First-principles data

r2SCAN run on LaCoPdP2 [Cmme], indium-on-palladium substitution (In(Pd)), 1 of 6 replaced finished: density of states within about 0.4 eV of the Fermi level = 0.368 states/eV per atom
LDA run on Sr2HgP2 [Cmc21] (remark: doubtful: it includes the strain energy of another functional's geometry) finished: energy of formation = -0.92 eV per atom
PBEsol run on Mg2HfPt3(10-10) slab [P-3m1], 11.8 Å thick film finished: surface energy = 1.72 J/m²
HSE06 run on V3W3Cr2(010) slab [Immm], 6.4 Å thick film finished: work function = 4.92 eV
PBE0 run on ZnS [P3m1], titanium-on-zinc substitution (Ti(Zn)) (site 3 of 8), 1 of 24 replaced finished: calculated gap between filled and empty levels = 2.269 eV, net spin moment of the cell = 2 μB, largest spin moment on one atom = 1.554 μB
r2SCAN run on NiGaSn [F-43m], indium-on-gallium substitution (In(Ga)), 1 of 8 replaced finished: density of states within about 0.4 eV of the Fermi level = 0.336 states/eV per atom
r2SCAN+rVV10 run on NbOBr3 [P-421m], neutral niobium-site vacancy (V(Nb)), 40 atoms per supercell, pure elements as reference (remark: doubtful: it includes the strain energy of another functional's geometry) finished: defect formation energy = 9.45 eV
HSE06 run on Y8Nb4Ir16GaSi11 [Imm2] finished: density of states within about 0.4 eV of the Fermi level = 0.419 states/eV per atom
r2SCAN+SOC run on ordered Zr0.75Ti0.25Rh [P4/mmm], tantalum-on-zirconium substitution (Ta(Zr)) (12-fold site), 1 of 12 replaced finished: density of states within about 0.4 eV of the Fermi level = 0.889 states/eV per atom
r2SCAN run on TiGe2, (0001) film, thickness ≈ 11 Å, Ta substituted for the outermost Ti finished: work function = 4.27 eV
HISS run on TiTa2Ru5Al2(110) slab [P4/mmm], 8.7 Å thick film finished: work function = 4.70 eV
PET-MAD-S 1.6 (machine-learned potential) run on La2HfZrPt2 [Ibam] finished: shear modulus (Hill average) = 21.86 GPa, Young's modulus (Hill average) = 60.25 GPa, Poisson's ratio (Hill average) = 0.378, longitudinal speed of sound in a polycrystal = 3.313 km/s, transverse speed of sound in a polycrystal = 1.467 km/s, elastic Debye temperature = 167.4 K
PBEsol run on Ca3CuN2S [P4/mmm] finished: volume = 17.3 Å³ per atom
HSE06 run on CeS2(100) slab [P4/nmm], 4.0 Å thick film (remark: doubtful: this k-mesh is coarse for a metal) finished: electron affinity = 5.18 eV
PBEsol run on Mg2CrMn3S8 [R-3m], neutral manganese-site vacancy (V(Mn)), 28 atoms per supercell, pure elements as reference finished: defect formation energy = 2.25 eV
mBEEF run on AgAuCu2In8 [I4/mmm] finished: density of states within about 0.4 eV of the Fermi level = 0.341 states/eV per atom